| Compound | Symmetry | System | Method | Remark | Substitution energy [eV] |
|---|---|---|---|---|---|
| Ge2Si3 | P-1, #2 | As_{Ge} defect (next to 2 Ge and 2 Si), 1 in 16 | DFT-r2SCAN | - | 0.57 |
| Zn2SiGeAs4 | I-4, #82 | Al_{Si} defect, 1 in 4 | PBE+D3(BJ) | doubtful: it includes the strain energy of another functional's geometry | -0.05 |